compound  symmetry  system  functional  remark  result
amorphous InGaZnO4 with a low mass density of 5.24 g cm⁻³  -  O atom (neighbours In at 2.10 Å (which has 4 O), In at 2.11 Å (6 O), In at 2.15 Å (5 O); 3.28 Å from the defect) at an O vacancy (charge +1; the missing O was bonded to 1 In and 2 Zn; nearest metals Zn at 1.7 Å, In at 2.2 Å, Zn at 2.3 Å, Zn at 3.7 Å and In at 4.0 Å)  DFT (r2SCAN)  a learned potential made the glass; this form is never the stable one in HSE06  net s spin on the atom (in its PAW sphere) 0.008 electrons; net p spin on the atom (in its PAW sphere) 0.087 electrons
SiH2 adsorbed on Ru(0001), with a quarter layer of O in hcp hollows (2×2)  -  coverage 0.99 per nm², intact  vdW-DF2  not checked against measurements; a bond of the surface opens  adsorption energy (negative if bound) -3.24 eV
am-SiO2 with a surface OH concentration of 4.1 per nm²  -  Hf atom (in C3H8HfN; bonded to N, and to 4 O of the surface) of the adsorbed product of the step O-H* + (O)2Hf(NEtMe)2* → (O)3Hf(NEtMe)* + HNEtMe (earlier: Hf(NEtMe)4 binds at O-H and loses NEtMe as HNEtMe, then the grafted group loses NEtMe as HNEtMe to another O-H), at a coverage of 0.69/nm²  r²SCAN on r²SCAN+rVV10 geometries  one small patch, and a learned potential made the glass; the surface is metastable, as it has a lower form; the product may have lower forms  Bader charge of Hf (ground state) 2.54 e; Bader charge of Hf (with the core hole, counting its charge) 2.64 e; adsorbate's gain of Bader electrons with the core hole (which overstates the charge transfer) 0.52
rutile GeO2  P42/mnm  P on Ge's site, charge +1, no free-carrier scattering, 1e20 defects/cm³  r²SCAN + T-matrix and Boltzmann transport  this method missed its lab check on dopants that give free carriers; the defect's scattering is probably a little low  mean phonon-defect scattering rate (1.5 THz) 0.17 ns⁻¹; mean phonon-defect scattering rate (2 THz) 0.55 ns⁻¹; mean phonon-defect scattering rate (3 THz) 3.1 ns⁻¹; mean phonon-defect scattering rate (4 THz) 13 ns⁻¹; mean phonon-defect scattering rate (6 THz) 58 ns⁻¹; mean phonon-defect scattering rate (8 THz) 81 ns⁻¹
amorphous In-Ga-Zn-O (In:Ga:Zn = 3:1:2)  -  O atom (bonded to 2 In and 1 Zn; to 3 In and 1 Zn without the defect; 2.70 Å from the defect) at an O vacancy holding two H (charge 0; as two H on metals; the missing O was bonded to 1 In, 1 Ga and 2 Zn; nearest metals Zn at 1.9 Å, Ga at 1.9 Å, Zn at 2.2 Å, In at 2.8 Å and Ga at 3.4 Å)  DFT (r2SCAN)  such values missed their lab check; a learned potential made the glass  quadrupole coupling C_Q of ¹⁷O 5.77 MHz; field-gradient asymmetry η 0.13
hydroxylated monoclinic HfO2(-111), with 2.3 terminal OH and 2.3 bridging OH per nm²  -  O atom (bonded to C, and to Hf of the surface; O-C 1.18 Å, O-surface Hf 2.43 Å) of intact adsorbed CoCp(CO)2, coverage 0.76 per nm²  r²SCAN+rVV10  a bond of the surface opens  height above the adsorbate-free surface's top heavy atom 0.5 Å
reaction CHCHCHCHC* → CHCHCHCH* + C* on the Si-terminated tetragonal MoSi2(112) surface  -  -  r²SCAN+rVV10//rev-vdW-DF2  not checked against measurements; the surface itself rearranges  reaction energy (each species adsorbed separately) 1.43 eV
CuCl2(001) surface  -  ligand transfer Cl* + HCOOH → HCOO* + HCl, which hands HCOO to a top Cu atom (originally bonded to 4 Cl), periodic surface cell, 1.67 nm² in area  r²SCAN+rVV10  a lower magnetic state may exist; the saddle may be that of another motion  zero-point correction to the activation barrier (from the adsorbed state) -0.11 eV; zero-point correction to the transition-state energy (relative to the separated reactants) -0.09 eV